Calculated properties

| crystal | system | theory | remark | result |
|---|---|---|---|---|
| S at the Σ9 (221)[1-10] symmetric tilt grain boundary in fcc Rh | one solute atom per 0.87 nm² | PBEsol | only its sign in r2SCAN was checked against measurements | free-surface minus interface segregation energy per solute atom (Rice-Wang, negative = embrittling), with the most stable site on either fracture surface -1.80 eV |
| C1 (CaF2-type) CoSi2 with W substituted on Si sites at the Σ11 (113)[1-10] symmetric tilt grain boundary | 0.94 nm² per solute atom | r²SCAN | not checked against measurements; the host has moments that may be an artifact; the fracture surfaces are metastable | free-surface minus interface segregation energy per solute atom (Rice-Wang, negative = embrittling), with the most stable site on either fracture surface -0.30 eV; ΔW_sep (solute at its lowest-energy fracture-surface site) -0.05 J/m^2; surface binding energy of the solute with respect to a substitutional site in bulk CoSi2, most stable site on either fracture surface, negative for binding -0.57 eV |
| nitrogen at the [1-10] tilt Σ3 (112) symmetric coincidence-site-lattice grain boundary in BCC Mo | 0.73 nm² per solute atom | PBEsol | only its sign in r2SCAN was checked against measurements | Rice-Wang strengthening energy per solute atom (positive = strengthening, negative = embrittling), solute left at its as-cleaved site -0.43 eV |
| Ag_Al at the Σ3 (112)[1-10] STGB in CsCl-type NiAl | 0.80 nm² per solute atom | r²SCAN | not checked against measurements | free-surface minus interface segregation energy per solute atom (Rice-Wang, negative = embrittling), with the most stable site on either fracture surface -0.51 eV; ΔW_sep (solute at its lowest-energy fracture-surface site) -0.10 J/m^2; surface binding energy of the solute with respect to a substitutional site in bulk NiAl, most stable site on either fracture surface, negative for binding -0.91 eV |
| Ru replacing Ti at the (131) twin boundary in C54-phase TiSi2 | A = 0.73 nm² per solute, unit cell set with c > b > a | RPBE | not checked against measurements | free-surface minus interface segregation energy per solute atom (Rice-Wang, negative = embrittling), with the most stable site on either fracture surface -0.63 eV |
| P substituting for Si at the (112)[1-10] symmetric tilt grain boundary in C11b MoSi2 | one solute atom per 0.82 nm² | RPBE | not checked against measurements | free-surface minus interface segregation energy per solute atom (Rice-Wang, negative = embrittling), with the most stable site on either fracture surface -0.53 eV |
| O atom at the [1-210]-axis symmetric tilt grain boundary on the (10-11) plane of hcp Ru | 0.66 nm² per solute atom | RPBE | only its sign in r2SCAN was checked against measurements | free-surface minus interface segregation energy per solute atom (Rice-Wang, negative = embrittling), with the most stable site on either fracture surface -3.47 eV |
| S on the Al site at the coincidence interface between NiAl(110) and Ta-terminated TaN(0001) in the WC structure | 1 solute per 1.51 nm², 13:20 surface unit cell match, twist angle 16.1°, TaN strain 1.5% and -0.6% | r²SCAN | this method missed its lab check; an idealized interface, with no sites tried inside the TaN; the host has moments that may be an artifact; the conductor would break within itself first | Rice-Wang ΔW_sep per solute, solute retained on the cleaved TaN surface (< 0 embrittling) -2.13 eV; change in work of separation per unit area, solute on the TaN fracture surface -0.23 J/m^2 |
| N solute at the Ir(111)∥BLG coincidence-lattice interface | 1 solute atom/0.83 nm², supercell matching 13:16 surface cells, rotation θ = 13.9°, ε(graphene) = -0.5%, -0.5% | rev-vdW-DF2 | the same calculation in r2SCAN missed its lab check; an idealized interface, with no sites tried inside the graphene | Rice–Wang ΔW_sep per solute atom (solute on the graphene fracture surface, < 0 if embrittling) 4.59 eV |
| Cl substituting for Si at the metastable form of the coincidence interface of Si-terminated NiSi2(111) with O-terminated α-quartz SiO2(0001) | 1 solute per 0.88 nm², 7:4 surface unit cell match, twist angle 19.1°, SiO2 strain 2.4% and 2.4% | RPBE | the same calculation in r2SCAN missed its lab check; an idealized interface, with no sites tried inside the SiO2; the partner has distorted; the clean interface may be only metastable; the conductor would break within itself first; the fracture surfaces are metastable; the bare oxygen-rich face may have a lower form | Rice-Wang ΔW_sep per solute, solute retained on the cleaved NiSi2 surface (< 0 embrittling) -1.55 eV |
| Th at the Σ11 (113)[1-10] symmetric tilt grain boundary in fcc Ir | one solute atom per 0.86 nm² | PBEsol | only its sign in r2SCAN was checked against measurements | free-surface minus interface segregation energy per solute atom (Rice-Wang, negative = embrittling), with the most stable site on either fracture surface -3.71 eV |
| interstitial C at the coincidence interface of Al-terminated θ-CuAl2(001) with Ti(0001) | areal solute density 1/1.08 nm⁻², commensurate 3:15 surface cells, θ = 15°, ε(Ti) = 0.1%, -3.6% | RPBE | the same calculation in r2SCAN missed its lab check; an idealized interface, with no sites tried inside the Ti; the partner has distorted; the interface was relaxed in a higher electronic state; the conductor would break within itself first | free-surface minus interface segregation energy per solute atom (Rice-Wang, negative = embrittling), with the solute on the Ti fracture surface 0.18 eV |
| Co at the Ru(0001)/N-terminated wurtzite AlN(000-1) coincidence interface | 1 solute per 0.76 nm², 4:3 surface unit cell match, twist angle 30°, AlN strain 0.5% and 0.5% | RPBE | the same calculation in r2SCAN missed its lab check; an idealized interface, with no sites tried inside the AlN; includes a transfer of charge that parted faces wouldn't have | Rice-Wang ΔW_sep per solute, solute retained on the cleaved AlN surface (< 0 embrittling) -0.75 eV |
| silicon impurity at the CSL Σ9 (221)[1-10] symmetric tilt boundary in fcc copper | 0.77 nm² per solute atom | PBEsol | only its sign in r2SCAN was checked against measurements | free-surface minus interface segregation energy per solute atom (Rice-Wang, negative = embrittling), with the most stable site on either fracture surface -0.13 eV |
| F at the coincidence boundary between Ir (111) and Ti (0001) | areal solute density 1/1.02 nm⁻², commensurate 16:13 surface cells, θ = 13.9°, ε(Ti) = 2.7%, 2.7% | RPBE | the same calculation in r2SCAN missed its lab check; an idealized interface, with no sites tried inside the Ti; the interface's composition is only metastable; a lower structure may exist; a lower, rearranged form isn't counted; the conductor would break within itself first | free-surface minus interface segregation energy per solute atom (Rice-Wang, negative = embrittling), with the solute on the Ti fracture surface -2.16 eV |
| Sb substituting for Si at the Σ5 (310)[001] symmetric tilt grain boundary in fluorite NiSi2 | one solute atom per 0.92 nm² | RPBE | not checked against measurements; the fracture surfaces are metastable; the cut leaves faces that lie above the crystal's plain ones | free-surface minus interface segregation energy per solute atom (Rice-Wang, negative = embrittling), with the most stable site on either fracture surface -1.48 eV |